HISS run on a Ge dangling bond (backed by two Si and one Ge) near the interface of SiO2 on relaxed Si0.25Ge0.75(001), 1.4 Å into the Si0.25Ge0.75 from interface 1, total charge 0, reaction: Ge• + NH3 → Ge-NH2 + H (remark: one path at one site in one model; the bonds that change differ from those named; the released atom ends up bonded, not free; an end point may not be fully relaxed; not checked against measurements) finished: ETS relative to neutral DB + NH3(g) = 2.04 eV
HSE06 hybrid DFT run on cubic yttrium oxide, silicon dopant on an yttrium site, on the Y site with 6 O neighbours at a mean 2.28 Å, net spin 1 μB at charge 0 and 0 μB at charge -1, in a metastable form at charge -1 (remark: one charge is never the lowest (negative U); a lower electronic state was found; such values missed their lab check) finished: E(q = 0, Req of q = -1) − E(q = 0, Req of q = 0) = 0.92 eV, Huang–Rhys factor in charge state 0, starting from the geometry of charge state -1 = 26, effective harmonic phonon energy of the q = 0 potential energy curve in the 0/-1 configuration coordinate diagram = 29 meV, E(q = -1, Req of q = 0) − E(q = -1, Req of q = -1) = 0.71 eV, Huang–Rhys factor in charge state -1, starting from the geometry of charge state 0 = 19, effective harmonic phonon energy of the q = -1 potential energy curve in the 0/-1 configuration coordinate diagram = 27 meV
HSE06 hybrid DFT run on wurtzite GaN (P63mc), Be on Ga's site next to Mn on Ga's site, charge +1, spin 1, about Cs symmetry, nucleus: Ga with 4 N at 1.93 to 2.01 Å, 3.2 Å from the atom with the most spin, mean of 2 alike (remark: the isotropic part lacks core polarization) finished: smallest-magnitude principal value of the ⁶⁹Ga hyperfine tensor = 20.0 MHz, ⁶⁹Ga A-tensor eigenvalue of intermediate magnitude = 20.2 MHz, gallium-69 hyperfine parameter along the principal axis of strongest coupling = 25.7 MHz
r2SCAN meta-GGA run on a-In-Ga-O (cation ratio In:Ga = 1:1), O atom (bonded to 2 In and 1 Ga; 3.34 Å from the defect) at an O vacancy with one H 3.7 Å away (charge -1; as H on metal; the missing O was bonded to 1 In and 2 Ga; the metals nearest to the vacant site are In at 1.5 Å, In at 2.0 Å, In at 2.4 Å, In at 3.3 Å and Ga at 3.3 Å) (remark: not checked against measurements; a learned potential made the glass; it may ionize in a larger cell; metals trap two of the electrons, and in HSE06 such forms are almost never as stable as charge +1; without the cell's charged background, about 0.2 eV higher per unit of positive charge; with the core hole its sign may differ) finished: initial-state contribution to the O 1s binding energy shift from the average over O atoms in the defect-free film = -0.12 eV, initial-state O 1s core-level binding energy shift relative to the same atom in the defect-free structure = -0.37 eV
a mean-field microkinetic model on rev-vdW-DF2 (worse than guessing on published processes) run on thermal ALD Pt on Pt(111), pulse sequence Pt(CH2CHCH2)2 → O2 → NH3, doses: 10 Pa for 2 s then 100 Pa for 10 s then 100 Pa for 10 s, with 5 s purges (remark: this model missed its lab check; the precursor already loosens a ligand as it lands; the model has no sink for the precursor's carbon, so any that stays limits growth; unlimited, CVD-like growth from an endless supply of gas, with solid C favoured) finished: net Pt growth per cycle at 100 °C = 52 atoms/nm², net Pt growth per cycle at 200 °C = 18000 atoms/nm², net Pt growth per cycle at 400 °C = 20 atoms/nm²
PBEsol on r2SCAN+rVV10 geometries run on unsupported (101) nanosheet comprising 8 cationic layers of orthorhombic Pca21-HfO2, polar axis c, at -1.5% biaxial strain, bare (remark: not checked against measurements; includes the effect of the field from its faces' net charge; it may have no barrier to the lower form; only metastable) finished: surface excess energy per unit area, averaged over both sides and referenced to the equally strained crystal = 2.012 J/m², ΔE vs. unstrained bulk m-phase (P21/c) = 634.1 meV per cation
HSE06 on r2SCAN geometries run on a-InGaZnO (In:Ga:Zn = 4:1:1), Ga atom (bonded to 4 O; 3.16 Å from the defect) at an O vacancy holding two H (charge 0; as two H on metals; the missing O was bonded to 4 In; nearest metals In at 2.1 Å, In at 2.2 Å, In at 2.3 Å, In at 2.4 Å and Ga at 3.2 Å) (remark: such values missed their lab check; a learned potential made the glass) finished: nuclear quadrupole coupling constant C_Q of ⁷¹Ga = 7.4 MHz
DFT-LDA run on antipolar orthorhombic (Pbca) HfO2 with Ti on 6.25% of the cation sites, clamped to the polar phase's (001) plane at +2% biaxial strain, in its own lowest orientation, one quasi-random Hf30Ti2O64 cell (remark: not checked against measurements) finished: shortest edge length of the pseudo-cubic unit cell = 4.853 Å, bpc (apc ≤ bpc ≤ cpc) = 5.057 Å, max(apc, bpc, cpc) = 5.273 Å
DFT (PBEsol) run on bare tungsten (110) substrate, band of the bend of CH bonded to two C and three W (mixed with the bend of CH bonded to two C and W; the highest in wavenumber of 3 such; one mode per cell) at the reacting site after the step RuCp2 → Ru(C5H5)* + C5H5*, 1.1 nm² cell (remark: such values missed their lab check in r2SCAN+rVV10; the product may have lower forms) finished: harmonic vibrational frequency = 1141 cm^-1
HSE06+D3(BJ) + transition-state theory with a kT/h prefactor run on two-Al-backed O dangling-bond trap near the amorphous Al2O3/single-layer MoS2 interface, 1.7 Å into the amorphous Al2O3 from interface 1, total charge 0, reaction: O-H + H′2 → O-H′ + HH′ (remark: one path at one site in one model; an end point may not be fully relaxed; not checked against measurements) finished: log10 of the ZPE-corrected reverse rate constant in s⁻¹ at 125 °C = -0.6, log10 of the ZPE-corrected reverse rate constant in s⁻¹ at 400 °C = 5.1
r2SCAN+rVV10 run on P42/nmc tetragonal Hf0.5Zr0.5O2 containing 9.38% scandium and 9.38% vanadium on the metal sites, stress-free, one quasi-random Hf13Zr13Sc3V3O64 cell (remark: this method missed its lab check; the tetragonal cell is distorted, and is tetragonal only on average) finished: average clamped static dielectric constant = 38.3, lowest eigenvalue of the clamped static dielectric tensor = 20.8, intermediate principal clamped static permittivity ε^S = 43.6, maximum principal static dielectric constant, strain-clamped = 50.6
r2SCAN meta-GGA run on anatase (titanium dioxide), zinc dopant on a titanium site, net spin 1 μB at charge +1 and 0 μB at charge 0 (remark: the same atoms are lower as another defect; such energies were too low in their lab check) finished: Eem for electron capture at q = +1 (vertical, if radiative) = 1.11 eV